pre-reaction complex of the gas-phase protolysis Ti(CH3)Cl3 + N2H4 → Ti(NH2NH)(CH3)Cl2 + HCl, singlet by ωB97X-D3(BJ) => molar entropy at 298 K and 1 bar referenced to the isolated reactants -159.5 J/(mol K), total Hirshfeld charge of the reactant 1 fragment -0.23 e
clean Si0.5Ge0.5(100) p(2x2) slab with tilted dimers, one impact of a neutral 15 eV Ar atom, incident along the normal, on a line that passes 0.80 Å from Ge at the top and 1.81 Å from Ge 1.5 Å below the top, slab at 0 K, depths below the host's highest atom, negative above it by r2SCAN molecular dynamics (remark: one trajectory, not a mean) => E_kin of the slab at 246.9 fs 4.29 eV, E_kin of the slab at 540.9 fs 2.74 eV
Cu (space group Fm-3m), solute Zn on the (111) surface, unreconstructed, with the B step (close-packed, with a triangular microfacet), on the vicinal (332) surface with terraces 11.7 Å wide, one Zn per 7.6 Å of step, with Zn in place of a top-layer Cu atom in the terrace's middle by GGA-PBEsol => perpendicular distance d⊥ above the bulk-terminated terrace 0.12 Å, minimum Zn-Cu distance 2.52 Å
NH3-induced splitting of WO2(OH)-OWO2OH (WO3 model cluster) at its W–O bond under aqueous conditions, 3 further explicit waters, etchant at 1 mol/L, a path on which the metal first binds the new group by r2SCAN-D4/SMD//B3LYP-D4 (remark: this method missed its lab check; includes the metal's uptake of water; the metal may hold too few waters; forms with a further bridge, which can be much lower, were left out) => ΔG of the reactant complex vs. separated reactants (25 °C) -81.5 kJ/mol, Gibbs energy of activation Δ‡G for TS1 measured from the isolated reactants (formation of the W-N bond, 25 °C) -19.2 kJ/mol, Gibbs energy of the W–O cleavage transition state (TS2) at 25 °C measured from the reactants at infinite separation -25.7 kJ/mol
Al(iPr-amd)I2 adsorbed on Al/Cu-terminated θ-CuAl2(101), iPr-amd: N,N'-diisopropylacetamidinate by rev-vdW-DF2 (remark: this method missed its lab check on binding energies; some starts fell apart, so it may be short-lived) => G_ads (harmonic), 10 Pa, 200 °C 0.28 eV, G_ads (harmonic), 10 Pa, 300 °C 0.60 eV, G_ads (harmonic), 10 Pa, 400 °C 0.92 eV
α-cristobalite SiO2(101) with a single-silanol surface concentration of 4.9 × 10¹⁴ cm⁻², reaction Sn-O-H* + ZrCl4 → Sn-O-ZrCl3* + HCl (next cycle's ligand exchange; following O-H* + SnCl4 → O-SnCl3* + HCl and then O-SnCl3* + H2O → O-SnCl2(OH)* + HCl and then O-SnCl2(OH)* + H2O → O-SnCl(OH)2* + HCl and then O-SnCl(OH)2* + H2O → O-Sn(OH)3* + HCl; the grafted Sn is bonded to one O and one OH of the surface), 1.63 nm² cell by HSE06-D3(BJ)//r2SCAN+rVV10 with a ωB97M-V cluster correction (remark: not checked against measurements; the starting surface has a lower form) => net energy change from isolated reactants to isolated products -0.57 eV, reaction energy from isolated reactants to adsorbed products (before desorption) -1.01 eV, energy change on desorption of the product molecule (adsorbed → gas) 0.44 eV
Ni (space group Fm-3m, No. 225), free-standing (110) nanofilm (thickness 1.1 nm), 9 atomic layers, 300 K, current along [1-10], by projection on atomic spheres by GGA-PBEsol => proportion of the total ballistic conductance G_bal in atomic plane 1, counting from the top 11.8 %, proportion of the total ballistic conductance G_bal in atomic plane 2, counting from the top 11.8 %, proportion of the total ballistic conductance G_bal in atomic plane 3, counting from the top 9.5 %, proportion of the total ballistic conductance G_bal in atomic plane 4, counting from the top 11.0 %, proportion of the total ballistic conductance G_bal in atomic plane 5, counting from the top 11.8 %
amorphous gallium-zinc oxide (2:1 Ga:Zn), O atom (bonded to 2 Ga and 1 Zn; 2.59 Å from the defect) at interstitial H (charge -1; as H on metal; nearest metals Ga at 1.6 Å, Zn at 2.1 Å, Ga at 2.3 Å, Ga at 2.9 Å and Ga at 3.1 Å) by LAK on r2SCAN geometries (remark: such values missed their lab check; a learned potential made the glass; usually not the lowest form at this charge; includes a lasting rearrangement of the glass) => electric quadrupole coupling constant C_Q of the O-17 nucleus 3.12 MHz
HfZrO4 (space group Pc, No. 7), substitutional S impurity at the O site (SO), on the O site with 2 Hf + 1 Zr neighbours at a mean 2.11 Å, net spin 0 μB at charge +2 and 1 μB at charge +1, in a metastable form at charge +1 by DD-r2SCAN (remark: a lower electronic state was found; one charge is never the lowest (negative U); the carrier changes its orbital on the way; one vibration describes it poorly; such barriers missed their lab check, and real ones can be far lower) => Marcus-theory energy barrier to electron capture, initial charge +2 0.07 eV
H-terminated Si(110) (apart from the reaction site), band of the Si-H stretch of SiH bonded to three Si (2 modes per cell) at the reacting site after the step Ga(CH3)3(g) → Ga(CH3)2* + CH3* (at two bonded surface atoms (bare Si and bare Si)), 1.3 nm² cell by GGA-PBEsol (remark: the product may have lower forms) => intensity-weighted ⟨ν̃_harm⟩ 2045 1/cm
InAlP2 (P-4m2) with Cd on 6.25% of the Al sites (6.8×10²⁰ cm⁻³), ordered alloy, periodic array of neutral dopants, at the undoped r2SCAN lattice, no spin-orbit coupling by r²SCAN (remark: the same calculation in HSE06 missed its lab check) => m_opt,c of the pristine host under rigid-band hole doping to the same carrier concentration 0.747 m_e, optical effective mass perpendicular to the c axis of the undoped host in the rigid-band approximation at the same hole concentration 0.625 m_e
Si2Cl6* → SiCl2SiCl3* + Cl* step on a NiSi(111) slab with Ni/Si termination and 1.3 iPr-amd per nm² already adsorbed, 1.54 nm² cell, iPr-amd: N,N'-diisopropylacetamidinate by rev-vdW-DF2 => Si-Cl bond length in the transition state (breaking bond) 2.48 Å, imaginary frequency of the transition state (magnitude, rigid slab) 141 1/cm, total net Bader charge of the adsorbed species in the TS geometry -0.73 e, ΔZPE‡ (forward) -0.05 eV